Calculated properties

Crystal  Space group  Method  Average distance between Cs and its 11 nearest neighbours [Å]
As3Ca2Cs3Rb2  Imm2, orthorhombic  PBE  3.834